Simulation summary

Hg3SSeTe (space group Imm2) by HSE06 → calculated occupied-unoccupied gap 0.000 eV
wurtz-stannite AgCd2GaS4, C_S center (site 1 of 3), on 1 of 16 sublattice sites by evGW0@r²SCAN → calculated occupied-unoccupied gap 1.014 eV
Zn3Ga2Sn3N8 (space group #81) by PBEsol → calculated occupied-unoccupied gap 0.174 eV
chalcopyrite CdGeP2 (space group I-42d), Si substituting for P, 1 in 16 by CAM-B3LYP → calculated occupied-unoccupied gap 2.806 eV, net spin magnetization integrated over the cell 1 μ_B, max. atomic spin moment ms 0.213 μ_B
MgMoF5 (space group #15), Na_Mg center, on 1 of 4 sublattice sites by HSE06 (remark: not the ground state; doubtful: the k-mesh, or the interpolation on it, may be too coarse) → calculated occupied-unoccupied gap 0.212 eV
alpha-PbO2-type germania (space group #60), Co_Ge center, on 1 of 8 sublattice sites by PBEsol → calculated occupied-unoccupied gap 0.080 eV
InGa3P3As (space group Pm), neutral P-on-In antisite, 32-atom cell by GW (G0W0 from HSE06) → calculated occupied-unoccupied gap 0.973 eV
Ti3SiO8 (space group #8), substitutional vanadium impurity at the titanium site (5-fold site), on 1 of 9 sublattice sites by PBEsol → calculated occupied-unoccupied gap 0.500 eV
In3Ga2AlSb6 (space group #3), neutral Al_Ga center, supercell of 24 atoms by WC → calculated occupied-unoccupied gap 0.036 eV
In6P2AsSb3 (space group Pmm2), Cd substituting for In (site 6 of 6), 1 in 12 by SCAN+rVV10 → calculated occupied-unoccupied gap 0.000 eV
Cu2SiTe3 (space group Cc), I substituting for Te (site 3 of 3), 1 in 18 by r2SCAN → calculated occupied-unoccupied gap 0.097 eV
US2O9 (space group #2), N_O center (site 2 of 9), 5.56% N-doped by TASK → calculated occupied-unoccupied gap 1.653 eV
In3Al3N5P (space group #8), neutral V_N center (site 1 of 5), supercell of 36 atoms by r²SCAN+rVV10 (remark: doubtful: the moment doesn't fit the electron count, so bands are partly filled on this k-mesh) → calculated occupied-unoccupied gap 0.000 eV
YAgSSe (space group #166), P_S center, on 1 of 8 sublattice sites by HSE06 → calculated occupied-unoccupied gap 0.791 eV, net spin magnetization integrated over the cell 0.999 μ_B, max. atomic spin moment ms 0.257 μ_B
ZrSn3Se8 (space group #2), S_Se center (site 1 of 4), on 1 of 16 sublattice sites by r²SCAN+rVV10 → calculated occupied-unoccupied gap 0.098 eV
ordered ZrSn0.5Si0.5Te (space group #115), Ta_Zr center, on 1 of 8 sublattice sites by HSE06 → calculated occupied-unoccupied gap 0.000 eV